Calculated properties

Q: What does SevenNet-0 (machine-learned potential) give for Zn₃RuOs₂F₁₈ [P3]?
A: The average volume per atom is 14 Å3/atom.

Q: What does PET-OMAD-S (machine-learned potential) give for Mg₃ZrAu₂ [Pmc2₁] (remark: doubtful: it relaxed to a cell whose proportions differ from the given one's by over 8%)?
A: The average volume per atom is 19 Å3/atom.